r²SCAN gives an O atom (bonded to 4 In; 3.46 Å from the defect) at an O vacancy (charge +2; the missing O was bonded to 1 In and 3 Zn; nearest metals Zn at 1.6 Å, Zn at 2.2 Å, Zn at 2.2 Å, In at 3.2 Å and In at 3.3 Å) in amorphous In-Zn-O with In:Zn = 1:2 (remark: such values missed their lab check; a learned potential made the glass; includes a lasting rearrangement of the glass) a C_Q(¹⁷O) of -3.55 MHz and an electric field gradient asymmetry parameter of 0.33.
r²SCAN gives an O atom (bonded to 1 In and 2 Ga; to 2 In and 1 Ga without the defect; 2.36 Å from the defect) at an O vacancy (charge +2; the missing O was bonded to 2 In and 1 Ga; nearest metals In at 2.3 Å, Ga at 2.3 Å, In at 2.4 Å, Ga at 3.2 Å and In at 3.4 Å) in amorphous In-Ga-O with In:Ga = 3:1 (remark: such values missed their lab check; a learned potential made the glass; includes a lasting rearrangement of the glass) a C_Q(¹⁷O) of 5.64 MHz and an electric field gradient asymmetry parameter of 0.56.
r²SCAN predicts that an O atom (bonded to 4 In; 2.56 Å from the defect) at an O vacancy with one H 2.8 Å away (charge -1; as H on metal; the missing O was bonded to 4 In; the metals nearest to the vacant site are In at 1.8 Å, In at 2.1 Å, In at 2.1 Å, In at 2.6 Å and In at 3.7 Å) in amorphous form of In2O3 (remark: such values missed their lab check; a learned potential made the glass; it may ionize in a larger cell; metals trap two of the electrons, and in HSE06 such forms are almost never as stable as charge +1) has a C_Q(¹⁷O) of -3.28 MHz and an electric field gradient asymmetry parameter of 0.55.
r²SCAN gives an O atom (neighbours Ga at 1.86 Å (which has 4 O), Ga at 1.92 Å (3 O), In at 2.11 Å (6 O); 3.03 Å from the defect) at an O vacancy with one H 2.7 Å away (charge -1; as H on metal; the missing O was bonded to 1 In, 1 Ga and 1 Zn; the metals nearest to the vacant site are Ga at 1.6 Å, Zn at 1.7 Å, In at 2.3 Å, Zn at 3.2 Å and Zn at 3.7 Å) in amorphous indium gallium zinc oxide with an atomic ratio of In:Ga:Zn = 5:1:6 (remark: such values missed their lab check; a learned potential made the glass; it may ionize in a larger cell; metals trap two of the electrons, and in HSE06 such forms are almost never as stable as charge +1) a C_Q(¹⁷O) of 5.12 MHz and an electric field gradient asymmetry parameter of 0.42.
r²SCAN predicts that an O atom (bonded to 1 Ga and 3 Zn; 3.45 Å from the defect) at interstitial H (charge +1; as a hydroxyl; nearest metals Zn at 2.2 Å, Ga at 2.5 Å, Zn at 2.5 Å, Zn at 2.9 Å and Ga at 3.0 Å) in amorphous Ga-Zn-O with Ga:Zn = 1:2 (remark: such values missed their lab check; a learned potential made the glass) has a C_Q(¹⁷O) of -2.65 MHz and an electric field gradient asymmetry parameter of 0.42.
HSE06 on r2SCAN geometries gives an O atom (of a hydroxyl; neighbours Zn at 1.98 Å (which has 4 O), Ga at 2.03 Å (5 O); H at 0.968 Å; 0.97 Å from the defect) at interstitial H (charge +1; as a hydroxyl; nearest metals Zn at 2.3 Å, Ga at 2.4 Å, Zn at 2.8 Å, Ga at 3.0 Å and Ga at 3.1 Å) in amorphous Ga-Zn-O with Ga:Zn = 2:1 (remark: such values missed their lab check; a learned potential made the glass) a C_Q(¹⁷O) of -6.04 MHz and an electric field gradient asymmetry parameter of 0.43.
LAK on r2SCAN geometries gives an O atom (bonded to 2 In and 2 Zn at 1.99 to 2.23 Å) in amorphous indium gallium zinc oxide with an atomic ratio of In:Ga:Zn = 2:1:3 (defect-free quenched configuration #5) (remark: such values missed their lab check; a learned potential made the glass) a C_Q(¹⁷O) of 2.39 MHz.
HSE06 on r2SCAN geometries predicts that an O atom (neighbours Ga at 1.86 Å (which has 4 O), Ga at 1.86 Å (5 O), Zn at 2.21 Å (4 O), Zn at 2.27 Å (5 O); 2.61 Å from the defect) at an O vacancy (charge +2; the missing O was bonded to 2 Ga and 1 Zn; nearest metals Zn at 1.5 Å, Ga at 2.1 Å, Ga at 2.9 Å, Zn at 3.1 Å and Ga at 3.3 Å) in amorphous Ga-Zn-O with Ga:Zn = 1:1 (remark: such values missed their lab check; a learned potential made the glass; includes a lasting rearrangement of the glass; the sign means little, as η is near 1) has a C_Q(¹⁷O) of -3.90 MHz and an electric field gradient asymmetry parameter of 0.95.
LAK on r2SCAN geometries gives an O atom (bonded to 3 In and 1 Ga; 3.99 Å from the defect) at an O vacancy (charge 0; the missing O was bonded to 2 In and 1 Ga; nearest metals In at 1.4 Å, Ga at 1.8 Å, In at 2.9 Å, In at 3.3 Å and Zn at 3.5 Å) in amorphous indium gallium zinc oxide with an atomic ratio of In:Ga:Zn = 3:1:1 (remark: such values missed their lab check; a learned potential made the glass; includes a lasting rearrangement of the glass) a C_Q(¹⁷O) of -2.31 MHz.
r²SCAN predicts that an O atom (bonded to 1 In and 2 Ga; 2.59 Å from the defect) at an O vacancy holding two H (charge 0; as two H on metals; the missing O was bonded to 1 In and 2 Ga; nearest metals Ga at 1.8 Å, In at 2.2 Å, Ga at 2.4 Å, Ga at 3.4 Å and Ga at 3.8 Å) in amorphous indium gallium zinc oxide with an atomic ratio of In:Ga:Zn = 2:3:1 (remark: such values missed their lab check; a learned potential made the glass) has a C_Q(¹⁷O) of 4.72 MHz and an electric field gradient asymmetry parameter of 0.27.
LAK on r2SCAN geometries predicts that an O atom (bonded to 2 Ga and 1 Zn; 3.65 Å from the defect) at interstitial H (charge -1; as H on metal; nearest metals Ga at 1.6 Å, Ga at 2.3 Å, Ga at 2.6 Å, Ga at 3.0 Å and Ga at 3.2 Å) in amorphous Ga-Zn-O with Ga:Zn = 5:1 (remark: such values missed their lab check; a learned potential made the glass; usually not the lowest form at this charge) has a C_Q(¹⁷O) of -5.28 MHz.
r²SCAN gives an O atom (bonded to 2 In and 2 Zn; 2.92 Å from the defect) at interstitial H (charge -1; as H on metal; nearest metals Zn at 1.8 Å, In at 1.9 Å, Zn at 2.3 Å, Zn at 2.9 Å and In at 3.5 Å) in amorphous In-Zn-O with In:Zn = 2:1 (remark: such values missed their lab check; a learned potential made the glass; usually not the lowest form at this charge) a C_Q(¹⁷O) of -0.71 MHz and an electric field gradient asymmetry parameter of 0.83.
LAK on r2SCAN geometries predicts that an O atom (bonded to 3 In and 1 Ga at 1.90 to 2.32 Å) in amorphous In-Ga-O with In:Ga = 2:1 (defect-free quenched configuration #3) (remark: such values missed their lab check; a learned potential made the glass; the sign means little, as η is near 1) has a C_Q(¹⁷O) of -1.84 MHz.
r²SCAN predicts that an O atom (bonded to 1 Ga and 2 Zn; 3.62 Å from the defect) at interstitial H (charge -1; as H on metal; nearest metals In at 1.8 Å, Ga at 2.2 Å, Ga at 2.5 Å, Ga at 2.7 Å and In at 2.8 Å) in amorphous indium gallium zinc oxide with an atomic ratio of In:Ga:Zn = 1:4:1 (remark: such values missed their lab check; a learned potential made the glass; usually not the lowest form at this charge; includes a lasting rearrangement of the glass) has a C_Q(¹⁷O) of 3.80 MHz and an electric field gradient asymmetry parameter of 0.45.
LAK on r2SCAN geometries predicts that an O atom (bonded to 1 In, 2 Ga and 1 Zn; 2.51 Å from the defect) at interstitial H (charge +1; as a hydroxyl; nearest metals Ga at 2.4 Å, Ga at 2.5 Å, Zn at 2.9 Å, In at 3.1 Å and Ga at 3.2 Å) in amorphous indium gallium zinc oxide with an atomic ratio of In:Ga:Zn = 1:2:1 (remark: such values missed their lab check; a learned potential made the glass) has a C_Q(¹⁷O) of -2.07 MHz.
r2SCAN with semicore states predicts that an O atom (bonded to 2 In and 2 Ga at 1.87 to 2.47 Å) in amorphous In-Ga-O with In:Ga = 1:1 (defect-free quenched configuration #8) (remark: such values missed their lab check; a learned potential made the glass) has a C_Q(¹⁷O) of -3.44 MHz.